First-principles data

Si3Ge (P-4m2) containing 1.5×10²¹ Ga atoms/cm³ in place of 12.5% of the Ge atoms (neutral dopants arranged periodically in an ordered alloy, fixed undoped r2SCAN cell, without spin-orbit interaction) was studied in LAK on r²SCAN geometries (remark: not checked against measurements), where its hole Fermi energy Ev − EF of the undoped host at equal hole density in the rigid-band approximation equals 0.422 eV and its DOS at the Fermi level in the rigid-band approximation (undoped host, same hole density) equals 6e+21 per eV per cm³.

Within LAK on r²SCAN geometries, Si3Ge (P-4m2) doped with aluminum to 2.5×10²⁰ cm⁻³ (2.08% of the germanium sites) (neutral dopants arranged periodically in an ordered alloy, fixed undoped r2SCAN cell, without spin-orbit interaction) (remark: not checked against measurements) is found to have a hole Fermi energy Ev − EF of the undoped host at equal hole density in the rigid-band approximation of 0.143 eV and a DOS at the Fermi level in the rigid-band approximation (undoped host, same hole density) of 2.9e+21 per eV per cm³.

Within TASK on r²SCAN geometries, Tl-doped Si (Fd-3m, 7.7×10²⁰ cm⁻³, 1.56 at.% substitutional Tl) (periodically doped with neutral impurities, r2SCAN cell parameters from before doping, excluding SOC) (remark: not checked against measurements) is found to have a hole Fermi energy Ev − EF of the undoped host at equal hole density in the rigid-band approximation of 0.290 eV and a DOS at the Fermi level in the rigid-band approximation (undoped host, same hole density) of 4.2e+21 per eV per cm³.

Si3Ge (P-4m2) doped with indium to 2.5×10²⁰ cm⁻³ (2.08% of the germanium sites) (neutral dopants arranged periodically in an ordered alloy, fixed undoped r2SCAN cell, without spin-orbit interaction) was studied in LAK on r²SCAN geometries (remark: not checked against measurements), where its VBM position above EF in the charged, jellium-compensated undoped cell with the same hole count equals 0.143 eV.

Within TASK on r²SCAN geometries, F-43m InAs containing 2.8×10²⁰ cm⁻³ of Ge_As defects (1.56% of As sites) (ordered neutral dopants, r2SCAN+rVV10 lattice parameters of the pristine host, spin-orbit coupling neglected) (remark: not checked against measurements) is found to have a hole Fermi energy Ev − EF of the undoped host at equal hole density in the rigid-band approximation of 0.119 eV and a DOS at the Fermi level in the rigid-band approximation (undoped host, same hole density) of 3.6e+21 per eV per cm³.

Within LAK on r²SCAN geometries, Si3Ge (P-4m2) doped with aluminum to 1.9×10²⁰ cm⁻³ (1.56% of the germanium sites) (neutral dopants arranged periodically in an ordered alloy, fixed undoped r2SCAN cell, without spin-orbit interaction) (remark: not checked against measurements) is found to have a VBM position above EF in the charged, jellium-compensated undoped cell with the same hole count of 0.120 eV.

Within LAK on r²SCAN geometries, GaAs (F-43m) with Ge on 3.7% of the As sites (8.1×10²⁰ cm⁻³) (periodic array of neutral dopants, at the undoped r2SCAN lattice, no spin-orbit coupling) (remark: not checked against measurements) is found to have a hole Fermi energy Ev − EF of the undoped host at equal hole density in the rigid-band approximation of 0.247 eV and a DOS at the Fermi level in the rigid-band approximation (undoped host, same hole density) of 5.2e+21 per eV per cm³.

crystalline SiGe (F-43m) containing 6.25 B_Ge impurities per hundred Ge sites (1.5×10²¹ cm⁻³) (neutral dopants arranged periodically in an ordered alloy, fixed undoped r2SCAN cell, without spin-orbit interaction) was studied in HSE06 on r²SCAN geometries (remark: not checked against measurements), where its VBM position above EF in the charged, jellium-compensated undoped cell with the same hole count equals 0.450 eV.

F-43m InAs containing 5.6×10²⁰ cm⁻³ of Ge_As defects (3.12% of As sites) (ordered neutral dopants, r2SCAN+rVV10 lattice parameters of the pristine host, spin-orbit coupling neglected) was studied in r2SCAN meta-GGA (remark: not checked against measurements), where its hole Fermi energy Ev − EF of the undoped host at equal hole density in the rigid-band approximation equals 0.182 eV and its DOS at the Fermi level in the rigid-band approximation (undoped host, same hole density) equals 4.7e+21 per eV per cm³.

Within TASK on r²SCAN geometries, F-43m GaAs containing 3.4×10²⁰ cm⁻³ of Si_As defects (1.56% of As sites) (periodically doped with neutral impurities, r2SCAN cell parameters from before doping, excluding SOC) (remark: not checked against measurements) is found to have a hole Fermi energy Ev − EF of the undoped host at equal hole density in the rigid-band approximation of 0.151 eV and a DOS at the Fermi level in the rigid-band approximation (undoped host, same hole density) of 3.5e+21 per eV per cm³.

Ge (Fd-3m) with Ga on 0.781% of the Ge sites (3.4×10²⁰ cm⁻³) (periodic array of neutral dopants, at the undoped r2SCAN lattice, no spin-orbit coupling, conduction band edge taken at L) was studied in LAK on r²SCAN geometries (remark: not checked against measurements), where its VBM position above EF equals 0.206 eV and its εc − εF equals 0.933 eV.

MoSe2 (2H polytype, P63/mmc) containing 5.0×10²⁰ V atoms per cm³ on 3.12% of its Mo lattice sites (bulk layered structure, periodically repeated neutral impurities, r2SCAN+rVV10 lattice of the pure host, spin-orbit coupling not included) was studied in r²SCAN on r²SCAN+rVV10 geometries (remark: not checked against measurements; the sampled k-points may miss some valleys), where its VBM position above EF in the charged, jellium-compensated undoped cell with the same hole count equals 0.239 eV.